DFT results

## amorphous S21Sb60Te19
r²SCAN results
remark: a learned potential made the glass
ε(0): 33.9

## amorphous Si0.72B0.28OxNy (N/(N+O) = 0.36)
r²SCAN results
remark: a learned potential made the glass
ε(0): 4.96